{"formula": "Bi4AuSn4Cu (1 0 0) surface", "sg": "C2", "case": "film thickness 6.6 Å", "xc": "r2SCAN meta-GGA", "remark": "doubtful", "electronic density of states near the Fermi level (within about 0.2 eV) [states/eV per atom]": 0.336}
{"formula": "HfSiC2 (11-20) surface", "sg": "P3m1", "case": "film thickness 8.4 Å", "xc": "HSE06@PBE", "ionization energy [eV]": 4.18}
{"formula": "Cd2MgO3", "sg": "Cm", "xc": "DFT-LDA", "average distance between Cd and its 4 nearest neighbours [angstrom]": 2.164}
{"formula": "ordered Ta0.375Nb0.625N", "sg": "P3m1", "xc": "r2SCAN meta-GGA", "electronic density of states near the Fermi level (within about 0.4 eV) [states/eV per atom]": 0.077}
{"formula": "ordered Si1.5Ge0.5C (1 0 0) surface", "sg": "Imm2", "case": "film thickness 9.6 Å", "xc": "DFT (PBEsol)", "conduction band minimum below the vacuum level [eV]": 4.75}
{"formula": "In2CS", "sg": "R3m", "xc": "PET-OMat-S (machine-learned potential)", "elastic tensor component C44 [GPa]": 21.09}
{"formula": "hexagonal close-packed technetium (0001) surface", "case": "film thickness 17.6 Å", "xc": "PET-OMat-S (machine-learned potential)", "surface energy σ [J/m2]": 2.16}
{"formula": "rock-salt YSb", "sg": "Fm-3m", "case": "(001) surface, 12.2 Å film", "xc": "DFT (PBE)", "electronic density of states near the Fermi level (within about 0.2 eV) [states/eV per atom]": 0.136}